Simulation summary

formula & symmetry & case & theory & result \\
\hline
ordered Cd₀.₂₅Zn₀.₇₅S & P4̄3m & (100) slab, terminated by a half-occupied layer of Zn over 2 S, from the bulk band edges & r2SCAN & electron affinity 3.62 eV \\
Cu₂In₂SiS₆ & Cc & (201̄) slab, terminated by a half-occupied layer of S over S & r2SCAN & work function 5.71 eV \\